RPBE//r2SCAN+rVV10 gives the reaction Hf(OtBu)4 → C16H35HfO4* + H* (by C-H scission, with the H going to the surface's N; Hf(OtBu)4 = tetrakis(tert-butoxo)hafnium) on clean (100)-oriented TiN surface (supercell area of 1.78 nm²) (remark: r2SCAN+rVV10 missed its lab check on barriers) an activation barrier from the adsorbed state of 1.48 eV and an apparent barrier (transition state vs. separated reactants) of 3.24 eV.

rev-vdW-DF2//r2SCAN+rVV10 predicts that the reaction Ir(MeCp)(chd) → Ir(MeCp)* + chd (Ir(MeCp)(chd) = (1,3-cyclohexadiene)(methylcyclopentadienyl)iridium) on amorphous SiO2 surface with an OH density of 4.1 nm⁻² (supercell area of 1.45 nm²) (remark: r2SCAN+rVV10 missed its lab check on barriers; one patch of a glass that a learned potential made; the products lie above the transition state; the slab has a lower form) has an activation barrier from the adsorbed state of 2.03 eV and an apparent barrier (transition state vs. separated reactants) of 1.02 eV.

optB88-vdW//r2SCAN+rVV10 predicts that the reaction C5H9O2* + H2O → tBuCOOH + OH* at a full inhibitor layer of pivalic acid (bound by tBuCOOH + OH* → C5H9O2* + H2O; 3.3 per nm²) on amorphous HfO2 surface with an OH density of 6.7 nm⁻² (supercell area of 1.19 nm²) (remark: r2SCAN+rVV10 missed its lab check on layers' densities and losses; a higher saddle may lie on the way; includes a rearrangement of the surface; one patch of a glass that a learned potential made) has an activation barrier from the adsorbed state of 1.08 eV.

rev-vdW-DF2//r2SCAN+rVV10 predicts that the reaction HfCpCl3 → Hf(C5H5)Cl2* + Cl* (HfCpCl3 = trichloro(cyclopentadienyl)hafnium) on bare Co(0001) (0.84 nm² cell) (remark: r2SCAN+rVV10 missed its lab check on barriers) has an activation barrier from the adsorbed state of 0.03 eV and an apparent barrier (transition state vs. separated reactants) of -1.71 eV.

rev-vdW-DF2//r2SCAN+rVV10 predicts that the reaction C6H5S* + H2O → PhSH + OH* at a full inhibitor layer of benzenethiol (bound by PhSH → C6H5S* + ½ H2; 2.0 per nm²) on bare W(110) surface (supercell area of 1.48 nm²) (remark: r2SCAN+rVV10 missed its lab check on layers' densities and losses) has an activation barrier from the adsorbed state of 0.96 eV, an apparent barrier (transition state vs. separated reactants) of 0.69 eV, a final-state energy with products adsorbed, relative to reactants at infinite separation of 0.49 eV, a reaction energy including product desorption, relative to the separated reactants of 3.30 eV, a reaction energy from the separated reactants to the separated products, with the surface annealed of 3.10 eV and an energy cost of desorbing the volatile by-product of 2.81 eV.

rev-vdW-DF2//r2SCAN+rVV10 predicts that the reaction C11H19O2* + H2 → Hthd + H* at a full inhibitor layer of 2,2,6,6-tetramethyl-3,5-heptanedione (enol) (bound by Hthd + OH* → C11H19O2* + H2O; 1.8 per nm²) on amorphous Al2O3 surface with an OH density of 7.2 nm⁻² (supercell area of 1.11 nm²) (remark: r2SCAN+rVV10 missed its lab check on layers' densities and losses; a higher saddle may lie on the way; crowded by its periodic images; one patch of a glass that a learned potential made; the slab has a lower form) has an activation barrier from the adsorbed state of 1.93 eV and an apparent barrier (transition state vs. separated reactants) of 1.83 eV.

rev-vdW-DF2//r2SCAN+rVV10 predicts that the reaction Ru(PhEt)(Et-chd·H)* + H2 → Ru(Et-chd·H)(H2)* + PhEt (with the co-reactant's H-H bond parted) on O-Ru(PhEt)(Et-chd·H)* on a-TiO2 (4.1 OH per nm²), formed by reaction of Ru(PhEt)(Et-chd) with O-H* (supercell area of 1.46 nm²) (remark: not checked against measurements; a lower path may exist; an approximate top, which may be no true saddle; one patch of a glass that a learned potential made; the precursor's own reaction is doubtful) has an activation barrier from the adsorbed state of 1.30 eV and an apparent barrier (transition state vs. separated reactants) of 1.20 eV.

ωB97M-V//r2SCAN+rVV10 gives the reaction C4H10O3P* + H2 → BuPO3H2 + H* at a full inhibitor layer of butylphosphonic acid (bound by BuPO3H2 + OH* → PC4H10O3* + H2O; 1.4 per nm²) on amorphous WO3 slab with a surface OH density of 4.1 per nm², modeling the native oxide on tungsten (supercell area of 1.46 nm²) (remark: r2SCAN+rVV10 missed its lab check on layers' densities and losses; a lower path may exist; one patch of a glass that a learned potential made) an activation barrier from the adsorbed state of 2.47 eV and an apparent barrier (transition state vs. separated reactants) of 2.35 eV.